Within r²SCAN+rVV10//rev-vdW-DF2, CoCp(CO)2 adsorbed on Co(0001) (remark: the same calculation in rev-vdW-DF2 missed its lab check on binding energies; its magnetic state may differ from rev-vdW-DF2's) is found to have a Gibbs free energy change on adsorption (harmonic) at 200 °C and 10 Pa of -1.27 eV, a Gibbs free energy change on adsorption (harmonic) at 300 °C and 10 Pa of -0.96 eV and a Gibbs free energy change on adsorption (harmonic) at 400 °C and 10 Pa of -0.67 eV.

Ti(CH3CH(CH3)O)4* on Al-terminated Al3Ti(110) was studied in r²SCAN+rVV10//rev-vdW-DF2 (remark: the same calculation in rev-vdW-DF2 missed its lab check on binding energies), where its Gibbs free energy change on adsorption (harmonic) at 200 °C and 10 Pa equals -1.57 eV, its Gibbs free energy change on adsorption (harmonic) at 300 °C and 10 Pa equals -1.18 eV and its Gibbs free energy change on adsorption (harmonic) at 400 °C and 10 Pa equals -0.79 eV.